Computed values

r²SCAN+rVV10 run on Ti2Zn3Al3 (Pmmm) finished: crystallographic density D_x = 5.23 g/cm3, decomposition energy (negative if stable) = -6 meV atom⁻¹, E_coh = 3.66 eV atom⁻¹, N(E_F) = 0.35 per eV per atom
r²SCAN+rVV10 run on KAg3S2 (#227) finished: crystallographic density D_x = 5.24 g/cm3, decomposition energy (negative if stable) = 21 meV atom⁻¹, E_coh = 3.24 eV atom⁻¹
r²SCAN+rVV10 run on ScMnGe (P-62m) finished: crystallographic density D_x = 5.59 g/cm3, decomposition energy (negative if stable) = -50 meV atom⁻¹, E_coh = 4.61 eV atom⁻¹, N(E_F) = 0.60 per eV per atom
r2SCAN run on Li3Ag6In (#11) finished: crystallographic density D_x = 7.61 g/cm3, decomposition energy (negative if stable) = 37 meV atom⁻¹, E_coh = 2.58 eV atom⁻¹, N(E_F) = 0.27 per eV per atom
r²SCAN+rVV10 run on MgZn2Se3 (Cc) finished: crystallographic density D_x = 4.60 g/cm3, decomposition energy (negative if stable) = 20 meV atom⁻¹, E_coh = 3.24 eV atom⁻¹
r²SCAN+rVV10 run on Ga2BiAs (#115) finished: crystallographic density D_x = 6.57 g/cm3, decomposition energy (negative if stable) = 68 meV atom⁻¹, E_coh = 3.07 eV atom⁻¹, N(E_F) = 0.01 per eV per atom
r2SCAN run on Sc6Se2S3 (#12) finished: crystallographic density D_x = 3.99 g/cm3, decomposition energy (negative if stable) = 53 meV atom⁻¹, E_coh = 5.26 eV atom⁻¹, N(E_F) = 0.47 per eV per atom
r2SCAN run on MnCo6Al5 (#65) finished: crystallographic density D_x = 6.58 g/cm3, decomposition energy (negative if stable) = 16 meV atom⁻¹, E_coh = 4.59 eV atom⁻¹, N(E_F) = 0.37 per eV per atom
r²SCAN+rVV10 run on GaSe (P-6m2) finished: crystallographic density D_x = 5.04 g/cm3, decomposition energy (negative if stable) = -90 meV atom⁻¹, E_coh = 3.54 eV atom⁻¹; vs experiment: GaSe (hexagonal, P63/mmc): density 5.03 g/cm³
r2SCAN run on Tb2SeS2 (#71) finished: crystallographic density D_x = 5.47 g/cm3, decomposition energy (negative if stable) = -1 meV atom⁻¹
r2SCAN run on Y3U2Ru4 (#139) finished: crystallographic density D_x = 10.73 g/cm3, decomposition energy (negative if stable) = 127 meV atom⁻¹, E_coh = 5.75 eV atom⁻¹, N(E_F) = 0.79 per eV per atom
r2SCAN run on Y4AsS2 (#63) finished: crystallographic density D_x = 4.99 g/cm3, decomposition energy (negative if stable) = 64 meV atom⁻¹, E_coh = 5.38 eV atom⁻¹, N(E_F) = 0.58 per eV per atom
PBEsol run on YNi2Ga5 (Immm) finished: crystallographic density D_x = 7.32 g/cm3, decomposition energy (negative if stable) = 43 meV atom⁻¹, N(E_F) = 0.30 per eV per atom
r2SCAN run on HfZr4O (#15) finished: crystallographic density D_x = 7.85 g/cm3, decomposition energy (negative if stable) = 24 meV atom⁻¹, E_coh = 6.33 eV atom⁻¹, N(E_F) = 0.49 per eV per atom
r2SCAN run on Si2Se (#63) finished: crystallographic density D_x = 3.36 g/cm3, decomposition energy (negative if stable) = 284 meV atom⁻¹, E_coh = 3.93 eV atom⁻¹, N(E_F) = 0.10 per eV per atom
r2SCAN run on Mn3FeS6 (#148) finished: crystallographic density D_x = 3.88 g/cm3, decomposition energy (negative if stable) = 53 meV atom⁻¹, E_coh = 4.00 eV atom⁻¹, N(E_F) = 0.31 per eV per atom
r2SCAN run on high-temperature cubic rubidium perchlorate finished: crystallographic density D_x = 2.78 g/cm3, decomposition energy (negative if stable) = 72 meV atom⁻¹, E_coh = 2.89 eV atom⁻¹; vs experiment: RbClO4 (Pnma): density 3.01 g/cm³
r2SCAN run on Cd3Zr2O7 (#36) finished: crystallographic density D_x = 6.68 g/cm3, decomposition energy (negative if stable) = 48 meV atom⁻¹, E_coh = 5.32 eV atom⁻¹
r2SCAN run on Ac3S4 (#65) finished: crystallographic density D_x = 5.86 g/cm3, decomposition energy (negative if stable) = 127 meV atom⁻¹, E_coh = 5.54 eV atom⁻¹, N(E_F) = 0.30 per eV per atom
r²SCAN+rVV10 run on HgAu3I3 (C2/m) finished: crystallographic density D_x = 8.83 g/cm3, decomposition energy (negative if stable) = 179 meV atom⁻¹, E_coh = 2.34 eV atom⁻¹
r2SCAN run on LuMoO4 (P-1) finished: crystallographic density D_x = 7.37 g/cm3, decomposition energy (negative if stable) = 70 meV atom⁻¹, E_coh = 6.35 eV atom⁻¹
r2SCAN run on Sr5Bi2Te2S6 (#164) finished: crystallographic density D_x = 4.88 g/cm3, decomposition energy (negative if stable) = 8 meV atom⁻¹, E_coh = 4.13 eV atom⁻¹
r2SCAN run on RbK2Ho(PO4)2 (P-3m1) finished: crystallographic density D_x = 4.05 g/cm3, decomposition energy (negative if stable) = 0 meV atom⁻¹
r2SCAN run on GdZnSn (#194) finished: crystallographic density D_x = 7.99 g/cm3, decomposition energy (negative if stable) = -68 meV atom⁻¹, E_coh = 3.56 eV atom⁻¹
r2SCAN run on CsMnH3 (#194) finished: crystallographic density D_x = 3.48 g/cm3, decomposition energy (negative if stable) = 10 meV atom⁻¹, E_coh = 2.38 eV atom⁻¹
r²SCAN+rVV10 run on Y7Cu2Te2 (Imm2) finished: crystallographic density D_x = 5.63 g/cm3, decomposition energy (negative if stable) = -7 meV atom⁻¹, E_coh = 4.65 eV atom⁻¹, N(E_F) = 0.63 per eV per atom
r²SCAN+D4 run on divanadium carbide (V2C) (#164) finished: crystallographic density D_x = 5.90 g/cm3, decomposition energy (negative if stable) = 13 meV atom⁻¹, N(E_F) = 0.35 per eV per atom; vs experiment: density 5.75 g/cm³ (Mo2C type, x-ray)
r2SCAN run on Hf3ZnO (Cmcm) finished: crystallographic density D_x = 12.67 g/cm3, decomposition energy (negative if stable) = 40 meV atom⁻¹, E_coh = 5.91 eV atom⁻¹, N(E_F) = 0.51 per eV per atom
r²SCAN+rVV10 run on Na2Tl3Cd2Te5 (#12) finished: crystallographic density D_x = 6.62 g/cm3, decomposition energy (negative if stable) = 59 meV atom⁻¹, E_coh = 2.58 eV atom⁻¹, N(E_F) = 0.21 per eV per atom
PBEsol run on Heusler Cu2ZrAl (#225) finished: crystallographic density D_x = 6.93 g/cm3, decomposition energy (negative if stable) = 1 meV atom⁻¹, N(E_F) = 0.32 per eV per atom
PBEsol run on Pd5GaP (#123) finished: crystallographic density D_x = 10.38 g/cm3, decomposition energy (negative if stable) = -22 meV atom⁻¹, N(E_F) = 0.11 per eV per atom
r²SCAN+rVV10 run on KBaCu2Te4 (#107) finished: crystallographic density D_x = 5.89 g/cm3, decomposition energy (negative if stable) = 35 meV atom⁻¹, E_coh = 3.50 eV atom⁻¹, N(E_F) = 0.24 per eV per atom